diamond-cubic Ge [Fd-3m], vacancy of Ge next to interstitial F, net spin 0 μB at charge +1 and 1 μB at charge 0 by HSE06 (remark: the carrier changes its orbital on the way; such barriers missed their lab check, and real ones can be far lower) => non-radiative electron-capture barrier by Marcus theory, starting from charge state +1 0.53 eV, classical barrier for hole capture at charge state 0 (configuration-coordinate diagram) 0.02 eV, activation barrier for capture of a hole at charge 0, Marcus model 0.01 eV
an O vacancy in amorphous In-Ga-Zn oxide (In:Ga:Zn = 2:1:1), mean over 3 sites with 1 In + 2 Ga + 1 Zn around the O site by HSE06 (remark: a learned potential made the glass; not checked against measurements) => minimum single-hop barrier for vacancy migration, q = +2 0.76 eV
rutile TiO2 with 1 Hf for Ti in 8 formula units, (001) film at 0% biaxial strain, space group C2/m, the ideal rutile cell's axes a ≤ b by PBEsol on r2SCAN+rVV10 geometries (remark: not checked against measurements) => average oxygen Born charge along a -3.00 e, mean oxygen dynamical effective charge along the b axis -3.00 e, mean oxygen Born dynamical charge along c -3.67 e
bare (110) face of molybdenum, reaction [C4H9S]* + Mo(cht)(CO)3 → [C4H9S]Mo(cht)(CO)2* + CO (Mo(cht)(CO)3 = tricarbonyl(cycloheptatriene)molybdenum) at a full inhibitor layer of butanethiol (bound by BuSH → C4H9S* + ½ H2; 5.9 per nm²), 1.54 nm² surface unit cell by optB88-vdW//r2SCAN+rVV10 (remark: not checked against measurements; a higher saddle may lie on the way; a spectator ligand has slipped on or left its metal; from a constrained structure, not a true saddle; the products lie above the transition state) => saddle-point energy relative to the isolated reactants 2.32 eV
trimethyl(pyrrolidino)silane adsorbed on amorphous SiO2 with 4.1 F per nm², coverage 0.69 per nm², intact by r2SCAN+rVV10 (remark: one small patch, and a learned potential made the glass; the surface is metastable, as it has a lower form) => net Bader charge of the adsorbate 0.04 e, vacuum level shift upon adsorption -0.10 eV
flat (110) face of NiAl in the CsCl structure, with no adatoms or overlayer, single primitive cell in the surface plane, no lateral supercell by r²SCAN => percentage change in the first interlayer spacing on relaxation -0.4 %
Si(110) with all other surface sites terminated by H, reaction CH3* + H* → CH4(g) (recombinative desorption) at two top atoms that surface each other across a trough (Si-CH3 and Ge-H), 1.25 nm² surface cell by HSE06-D3(BJ)//r2SCAN+rVV10 with a CCSD(T) cluster correction (remark: r2SCAN+rVV10 missed its lab check on barriers) => activation barrier (from the start of the path) 2.98 eV
amorphous-phase Ga2O3, O atom (bonded to 3 Ga; 2.85 Å from the defect) at an O vacancy holding two H (charge +2; as one H on metal and a hydroxyl; the missing O was bonded to 3 Ga; nearest metals Ga at 1.8 Å, Ga at 1.9 Å, Ga at 2.2 Å, Ga at 2.8 Å and Ga at 2.9 Å) by r²SCAN (remark: not checked against measurements; a learned potential made the glass; without the cell's charged background, about 0.2 eV higher per unit of positive charge; with the core hole its sign may differ) => O 1s BE shift (initial state only) vs. mean O BE of the defect-free film 0.95 eV, O 1s BE shift (initial state only, same atom, defective minus pristine) 0.42 eV